Calculated properties

compound & symmetry & functional & bulk elastic modulus [GPa] \\
\hline
MgZnCdSe$_3$ & #4 & PET-OMat-S (machine-learned potential) & 49 \\
CsCdP & #194 & DFT (PBEsol) & 32 \\